crystal, symmetry, case, method, remark, result
CoNi2Fe2, "R3m, No. 160", -, PET-OMat-S (machine-learned potential), -, lowest optical-branch frequency at the BZ center (negative for an imaginary mode) 66.64 1/cm
manganese diboride, "P6/mmm, No. 191", -1.2% biaxial strain parallel to (11-20), MACE-MPA-0 (machine-learned potential), not the ground state, lowest optical-branch frequency at the BZ center (negative for an imaginary mode) 386.5 1/cm
KZnLaH6, P3m1, -, GGA-PBEsol, -, lowest optical-branch frequency at the BZ center (negative for an imaginary mode) 116.8 1/cm
Au2NiIn, "Pmmm, No. 47", -, GGA-PBE, -, lowest optical-branch frequency at the BZ center (negative for an imaginary mode) 60.66 1/cm
SnSi3, "P3m1, No. 156", under 2 GPa pressure, PET-OMat-S (machine-learned potential), -, lowest optical-branch frequency at the BZ center (negative for an imaginary mode) 65.48 1/cm
hexagonal close-packed ruthenium, -, -, PET-OMAD-S (machine-learned potential), -, lowest optical-branch frequency at the BZ center (negative for an imaginary mode) 208.1 1/cm
ZnInGe, "F-43m, No. 216", -, GGA-PBEsol, -, lowest optical-branch frequency at the BZ center (negative for an imaginary mode) 92.87 1/cm
MoSeTe, "P-3m1, No. 164", -, PET-OMAD-S+D3(BJ) (machine-learned potential), -, lowest optical-branch frequency at the BZ center (negative for an imaginary mode) 33.24 1/cm
Zr2CN, "P4/mmm, No. 123", uniaxially strained by +1.5% along [100], PET-MAD-S 1.6 (machine-learned potential), -, lowest optical-branch frequency at the BZ center (negative for an imaginary mode) 187.2 1/cm
Ti2CO2, "I-4m2, No. 119", under 6 GPa pressure, GGA-PBEsol, -, lowest optical-branch frequency at the BZ center (negative for an imaginary mode) 142.7 1/cm
AsGaN2, "P3m1, No. 156", -, MACE-MPA-0 (machine-learned potential), -, lowest optical-branch frequency at the BZ center (negative for an imaginary mode) 61.64 1/cm
Fe4PtPdNi2, "Pmm2, No. 25", -, PET-OMat-S (machine-learned potential), -, lowest optical-branch frequency at the BZ center (negative for an imaginary mode) 98.98 1/cm
niobium phosphide, "I41md, No. 109", uniaxially strained by -1.5% along [001], PET-MAD-S 1.6 (machine-learned potential), -, lowest optical-branch frequency at the BZ center (negative for an imaginary mode) 180.2 1/cm
CV2, "P-3m1, No. 164", +1.5% biaxial strain parallel to (0001), MACE-MPA-0 (machine-learned potential), -, lowest optical-branch frequency at the BZ center (negative for an imaginary mode) 190.7 1/cm
SnGe2SiO8, "Pmmm, No. 47", -, r2SCAN meta-GGA, -, lowest optical-branch frequency at the BZ center (negative for an imaginary mode) 112.0 1/cm
InAuPdSn, "F-43m, No. 216", -, PET-OMat-S (machine-learned potential), -, lowest optical-branch frequency at the BZ center (negative for an imaginary mode) 25.98 1/cm
In3GaSb2As2, "P-4m2, No. 115", -, PET-OMAD-S (machine-learned potential), -, lowest optical-branch frequency at the BZ center (negative for an imaginary mode) 27.53 1/cm
Zn2SSe, "R3m, No. 160", uniaxially strained by +0.8% along [0001], GGA-PBEsol, -, lowest optical-branch frequency at the BZ center (negative for an imaginary mode) 60.92 1/cm
Li4PCl, "R-3m, No. 166", -, GGA-PBEsol, -, lowest optical-branch frequency at the BZ center (negative for an imaginary mode) 52.90 1/cm
VFeGe, P-62m, -, PET-OMat-S (machine-learned potential), -, lowest optical-branch frequency at the BZ center (negative for an imaginary mode) 100.2 1/cm
antifluorite magnesium stannide, "Fm-3m, No. 225", -, GGA-PBEsol, -, lowest optical-branch frequency at the BZ center (negative for an imaginary mode) 190.5 1/cm
Ta3VO10, Pm, -, PET-MAD-S 1.6 (machine-learned potential), -, lowest optical-branch frequency at the BZ center (negative for an imaginary mode) -156.2 1/cm
La2PbSnO6, "R-3, No. 148", -, GGA-PBEsol, -, lowest optical-branch frequency at the BZ center (negative for an imaginary mode) 78.47 1/cm; one-third of the trace of the high-frequency dielectric tensor 5.196; directionally averaged long-wavelength refractive index 2.280; ne − no -0.198
Cd2ZnSeTe2, "P3m1, No. 156", +1.5% biaxial strain parallel to (0001), PET-OMAD-S (machine-learned potential), -, lowest optical-branch frequency at the BZ center (negative for an imaginary mode) 29.85 1/cm
NbMo3Se8, Pmm2, -, GFN1-xTB (tight binding), doubtful: it relaxed to a cell whose proportions differ from the given one's by over 8%, lowest optical-branch frequency at the BZ center (negative for an imaginary mode) 11.90 1/cm
gallium telluride, -, "isolated sheet, biaxial in-plane strain ε = +2.4%", MACE-MPA-0 (machine-learned potential), -, lowest optical-branch frequency at the BZ center (negative for an imaginary mode) 43.96 1/cm
Ca2SnZrO6, "Fm-3m, No. 225", -, rigid-ion Morse (force field), -, lowest optical-branch frequency at the BZ center (negative for an imaginary mode) -209.6 1/cm
TaNbAsSb, "Imm2, No. 44", -, PET-OMAD-S (machine-learned potential), -, lowest optical-branch frequency at the BZ center (negative for an imaginary mode) 112.9 1/cm
ZnSiSb2, "P3m1, No. 156", -, GGA-PBE, -, lowest optical-branch frequency at the BZ center (negative for an imaginary mode) 40.08 1/cm
Mg2LaTe3F, "P-6m2, No. 187", +2.4% biaxial strain parallel to (0001), GGA-PBEsol, -, lowest optical-branch frequency at the BZ center (negative for an imaginary mode) 62.10 1/cm
WMoS2Te2, "P-6m2, No. 187", +1% axial strain along [0001] at fixed cross-section, PBE+D3(BJ), -, lowest optical-branch frequency at the BZ center (negative for an imaginary mode) 32.78 1/cm
Zr2CSi, "Pmmn, No. 59", -, PET-MAD-S 1.6 (machine-learned potential), -, lowest optical-branch frequency at the BZ center (negative for an imaginary mode) 89.52 1/cm